r²SCAN+rVV10//rev-vdW-DF2 predicts that CH2CHC adsorbed on Al/Sc-terminated Al3Sc(111) (remark: the same calculation in rev-vdW-DF2 missed its lab check) has a formation energy (against CH4(g) and H2(g)) of 3.76 eV.